Simulation summary

Compound  System  Functional  Remark  Result
Ge(111):H, one H on each top Ge atom, after substituting I for 2.4 H per nm²  simulation cell with a 1.25 nm² cross-section parallel to the surface  r2SCAN+rVV10  from a provisional projection  ⟨ICOHP⟩ of intact Ge–Ge back bonds, before modification, surface Ge sites taking up 1 added I -5.29 eV; post-modification mean ICOHP of surviving Ge-Ge back bonds at surface Ge bonded to 1 added I -5.25 eV
hydroxylated bixbyite In2O3(111), with 3.4 bridging OH per nm²  C atom (in C9H24HfN3; bonded to 3 H and N; C-N 1.45 Å) of the adsorbed product of the step O-H* + Hf(NEtMe)4 → O-Hf(NEtMe)3* + HNEtMe, coverage 0.56 per nm²  r2SCAN ΔSCF on r2SCAN+rVV10 geometries  not checked against measurements; the product may have lower forms  XPS chemical shift of C 1s referenced to C bonded to 3 H and one N in TEMAHf vapor -1.22 eV; initial-state C 1s binding energy shift with respect to C bound to 3 H and N in gaseous TEMAH -0.53 eV; final-state component of ΔBE(C 1s) vs. C bound to 3 H and N in Hf(NEtMe)4(g) -0.69 eV
RuF3 on CsCl-type RuSi(110) terminated by both Ru and Si  -  detailed balance with unit sticking on optB88-vdW//rev-vdW-DF2  the same calculation in rev-vdW-DF2 missed its lab check on binding energies  desorption rate constant at 200 °C, log10(k/s⁻¹) -21.7; desorption rate constant at 300 °C, log10(k/s⁻¹) -14.6; desorption rate constant at 400 °C, log10(k/s⁻¹) -9.6
a-HfO2 (6.7 OH/nm²)  reaction MoCl5 → MoCl4* + Cl* at a full inhibitor layer of butanethiol (bound by BuSH + OH* → C4H9S* + H2O; 3.3 per nm²), cell footprint 1.19 nm²  r2SCAN+rVV10  not checked against measurements; from a constrained structure, not a true saddle; one patch of a glass that a learned potential made  saddle-point energy relative to the isolated reactants -0.32 eV; ΔE‡ (from the adsorbed state) 1.31 eV; ΔE_TS, inhibited minus uninhibited surface, each at its best site 2.26 eV
substitutional Ni on the Pd site in a freestanding pentagonal PdS2 monolayer  -  HSE  -  stable defect charge q (E_F = midgap) 0.00 e; only stable charge state q 0.00 e
COOH* → CO2* + H* on Rh(211)  -  optB88-vdW//rev-vdW-DF2  not checked against measurements  ΔE_rxn (species adsorbed separately) -0.16 eV
vacancy-compensated Co-doped Pca2₁ HfO2, Co on 6.25% of cation sites and vacancies on 3.12% of O sites  fully relaxed, one Hf30Co2O62 SQS, uniform switching through the tetragonal P4_2/nmc structure  r2SCAN+rVV10  -  volume per cation site (TS) 32.97 Å³; calculated E_g (at the transition state) 2.33 eV
amorphous Si3N4 with 4.3 NH2 and 4.3 NH per nm²  reaction N-H* + Ru(EtCp)(dmpd) → N-Ru(dmpd)* + EtCpH (Ru(EtCp)(dmpd) = (2,4-dimethylpentadienyl)(ethylcyclopentadienyl)ruthenium) at a full inhibitor layer of butanal (bound by butanal → C4H8O*; 0.9 per nm²), 1.16 nm² cell, gas at 10 Pa  transition-state theory on r2SCAN+rVV10  not checked against measurements; crowded by its periodic images; its edge-sharing tetrahedra may be unusually reactive; one patch of a glass that a learned potential made; the slab has a lower form; with estimated vibrations  log₁₀ of the Arrhenius prefactor for the surface reaction starting from the adsorbed state, in s⁻¹, at 250 °C 12.4; log10 of the first-order rate constant for reaction of the adsorbed species, in s⁻¹, at 250 °C -6.4